Computed values

| Crystal | Space group | Theory | Magnetization M [Bohr magnetons per atom] |
|---|---|---|---|
| monoclinic Mg5Ag9 | Cm, monoclinic | DFT (LDA) | 0.0 |